DFT results

When copper replacing zinc in ilmenite-type zinc metagermanate (1/8 substitution) is calculated with MACE-MPA-0+D3(BJ) (machine-learned potential), the substitution energy E_sub is 2.42 eV.
When the (110) LiTaRuSi surface (space group F-43m) (thickness t = 14.8 Å) is calculated with SevenNet-0 (machine-learned potential), the specific surface energy is 1.04 J/m^2.